{"compound": "hydroxylated m-HfO2(-111) slab with 2.3 singly coordinated and 2.3 bridge-bonded OH groups per nm² of surface", "system": "Hf atom (in C9H24HfN3O3; bonded to 3 N, and to 2 O of the surface) of the adsorbed product of the step O-Hf(NEtMe)3* + O3 → O-Hf(NEtMe)2(NMeCHMe-OOOH)* (earlier: Hf(NEtMe)4 binds at O-H and loses NEtMe as HNEtMe), θ = 0.76 nm⁻²", "method": "PBEsol ΔSCF on r²SCAN+rVV10 geometries", "remark": "not checked against measurements; the product may have lower forms; less sure for a transition metal in a compound", "Hf 4f7/2 binding energy shift relative to Hf bonded to 4 N in gas-phase Hf(NEtMe)4 [eV]": 0.65}